Calculated properties

| Compound | Functional | Remark | Segregation energy relative to the most stable site in bulk Mo (negative = favourable) [eV] |
|---|---|---|---|
| N diffusion along the Σ5 (210)[001] symmetric tilt grain boundary in bcc Mo | DFT (PBEsol) | the same calculation in r2SCAN missed its lab check | -2.22 |